Computed values

rev-vdW-DF2 gives BaSrZn2Sn2 in P-3m1 an enthalpy of formation of -0.58 eV/atom.
HSE06 predicts that Ti8Mo2NiPt in I4/mmm (remark: doubtful: it includes the strain energy of another functional's geometry) has an enthalpy of formation of -0.23 eV/atom.
r2SCAN+SOC gives Mg3TaNb2N6 in C2/m an enthalpy of formation of -1.24 eV/atom.
MACE-MPA-0 (machine-learned potential) gives V2MoCr in F-43m an enthalpy of formation of -0.07 eV/atom.
PBEsol gives B4PSb3 in R3m an enthalpy of formation of 0.27 eV/atom.
LDA predicts that ScAl4P5 in I-4 (remark: doubtful: it includes the strain energy of another functional's geometry) has an enthalpy of formation of -0.63 eV/atom.
PBEsol predicts that Au2Ni2AsP in P4mm has an enthalpy of formation of -0.08 eV/atom.
HSE06 gives D022 MoNi3 in I4/mmm an enthalpy of formation of 0.11 eV/atom.
PBEsol predicts that CaPbSeO6 in P312 has an enthalpy of formation of -1.32 eV/atom.
LDA predicts that Sc2Cl2I3Br in P1 has an enthalpy of formation of -1.93 eV/atom.
HSE06 predicts that BaRu2GeP in I4mm has an enthalpy of formation of -0.84 eV/atom.
LDA gives NaSbO2 in C2/c (remark: doubtful: it includes the strain energy of another functional's geometry) an enthalpy of formation of -1.72 eV/atom.
r2SCAN predicts that YInSe3 in P21/m has an enthalpy of formation of -1.42 eV/atom.
PET-OMat-S (machine-learned potential) gives LaHfC in Pmmn an enthalpy of formation of -0.45 eV/atom.
PBEsol predicts that MgZn4S3Te2 in R3m has an enthalpy of formation of -0.64 eV/atom.
r2SCAN gives NaLi2WO3F3 in R3 an enthalpy of formation of -2.77 eV/atom.
MACE-MPA-0 (machine-learned potential) predicts that Cs2Sb2OTe3 in P1 has an enthalpy of formation of -0.79 eV/atom.
r2SCAN predicts that GaAl3P3N in Pmm2 has an enthalpy of formation of -0.71 eV/atom.
LDA predicts that LaScNiCu in Amm2 has an enthalpy of formation of -0.25 eV/atom.
SevenNet-l3i5 (machine-learned potential) predicts that BaPdInSn2 in I4mm has an enthalpy of formation of -0.62 eV/atom.
LDA gives Ga3SbNAs3 in Amm2 (remark: doubtful: it includes the strain energy of another functional's geometry) an enthalpy of formation of 0.04 eV/atom.
PBEsol gives BaCa2Si6 in R-3 an enthalpy of formation of -0.40 eV/atom.
LDA predicts that ordered Sn0.5Ge0.25Si0.25 in Pmm2 has an enthalpy of formation of 0.11 eV/atom.
optB88-vdW predicts that beta-Mg2P2O7 in C2/m has an enthalpy of formation of -2.67 eV/atom.